{"compound": "Hf2CoZnGe2", "space_group": "P3m1, No. 156", "method": "MACE-MPA-0 (machine-learned potential)", "remark": "without LO-TO splitting", "highest Γ-point phonon frequency [cm⁻¹]": 251}
{"compound": "Cs2Cd2SPo2", "space_group": "C2/m", "system": "+3% uniaxial strain along [001], other dimensions held", "method": "DFT (PBEsol)", "remark": "without LO-TO splitting", "highest Γ-point phonon frequency [cm⁻¹]": 307}
{"compound": "fluorite-type Al2Cu", "method": "PET-OMAD-S (machine-learned potential)", "remark": "without LO-TO splitting", "highest Γ-point phonon frequency [cm⁻¹]": 283}
{"compound": "Pb2HgZnS4", "space_group": "P3m1", "method": "DFT (r2SCAN)", "remark": "without LO-TO splitting", "highest Γ-point phonon frequency [cm⁻¹]": 304}